Calculated properties

gaseous NiCl2(OMe2)⁻, doublet, in loosely held pieces, anion of: dichloro(dimethyl ether)nickel; ωB97X-D3(BJ); minimum Ni-Cl distance 2.158 Å; Ni–O distance 4.191 Å
gaseous NiCl2(cod)⁺, doublet, rearranged, cation of: dichloro(1,5-cyclooctadiene)nickel; ωB97X-D3(BJ); minimum Ni-Cl distance 2.082 Å; minimum Ni-C distance 1.990 Å